DFT results

Q: What does LDA give for tetragonal MgSnS2 (space group P4/nmm) (at 2 GPa)?
A: The theoretical smallest direct gap is 1.130 eV.

Q: What does HSE06 give for a free-standing 2D crystal of Ge2Sb2S5?
A: The theoretical smallest direct gap is 0.995 eV.

Task: estimate the optB88-vdW result for rhombohedral ZrSeTe (space group R3m).
Answer: theoretical band gap 0.2 eV

Q: What does PBEsol give for NiAs-type PtSn (+2% uniaxial strain along [11-20])?
A: The theoretical band gap is 0.0 eV.
In experiments on unstrained PtSn (B8_1, P63/mmc), the band gap is 0 eV (a metal, no gap).

Q: What does LDA give for SnGeSe4 (space group P-3m1) (remark: doubtful: it relaxed to a cell whose proportions differ from the given one's by over 8%)?
A: The shear modulus (Hill average) is 15.63 GPa, the Young's modulus (Hill average) is 42.46 GPa, the elastic constant C11 is 110.1 GPa, the elastic constant C12 is 43.50 GPa, the elastic constant C13 is 46.13 GPa and the elastic constant C33 is 41.41 GPa.

Task: estimate the rev-vdW-DF2 result for hexagonal BiBr3 (space group P6322) (-4.5% biaxial strain in the (0001) plane, other dimensions held).
Answer: mean electron mass 0.59 electron masses

Q: What does LDA give for monoclinic LiScZr2O6 (space group C2/m)?
A: The theoretical smallest direct gap is 3.363 eV.

Task: estimate the PBEsol result for WMoPt2 (space group Pmm2).
Answer: density of states within about 0.2 eV of the Fermi level 0.700 states/eV per atom and mean Fermi velocity 3.734 10⁵ m/s